| formula | space group | case | functional | result |
|---|---|---|---|---|
| Ru2ZrBa3O9 | P6_3/mmc | Va_Ba (q = 0) (site 1 of 2), 30-atom cell, from the pure elements | DFT (PBEsol) | formation energy E_f 5.97 eV |
| MnB2TiO6 | R-3 | H_i (q = 0), 40-atom cell | r2SCAN meta-GGA | largest displacement magnitude among host-lattice atoms 0.251 Å |